[HSE06] BaRbAs in P-62m: calculated band gap = 1.0 eV
[r²SCAN+rVV10] Na2Zr(OH)6 in P-3: calculated band gap = 5.7 eV